Simulation summary

| Compound | Method | Computed band gap [eV] | lab value |
|---|---|---|---|
| wurtzite cadmium sulphide | r2SCANh | 2.21 | band gap = 2.4 eV (bulk) |